| Formula | Space group | System | Functional | Remark | Result | experiment |
|---|---|---|---|---|---|---|
| copper(I) vanadate | I-42m | +2% uniaxial strain along [100] | DFT (PBE) | - | c lattice constant 9.003 Å; ρ 5.319 g/cm³; mean nearest-neighbor separation 1.878 Å; shortest V–neighbor distance in the first coordination shell 1.778 Å; first-shell V bond distance (max.) 1.778 Å; average strain perpendicular to the loading direction -0.986 % | - |
| GdAgS2 | R3m | - | LAK | - | net magnetic moment μ 1.75 μB/atom | - |
| dihafnium nitride | P4_2/mnm | at 8 GPa | r2SCAN meta-GGA | - | atomic volume 14.7 A^3/atom | - |
| NbWSi4 | F222 | - | DFT-LDA | doubtful: it includes the strain energy of another functional's geometry | E_f -0.44 eV per atom | - |
| aluminum nitride | - | -2.4% biaxial strain in the (10-10) plane | r2SCAN+D3(BJ) | - | static relative permittivity 7.9 | unstrained AlN (P63mc): static permittivity 8.8 (at 10 GHz) |
| InGaS2 | P4/mmm | - | DFT (PBEsol) | - | compression modulus 71 GPa | - |
| Ga2AlAs3 | P3m1 | - | GLLB-SC | - | hole conductivity effective mass (directional harmonic mean) 0.186 mₑ | - |
| SiGe7 | P-43m | -1.6% biaxial strain in the (111) plane | Tersoff (force field) | - | E_strain 6.911 meV per atom; average in-plane stress (σxx + σyy)/2 (tensile > 0) -3.181 GPa | - |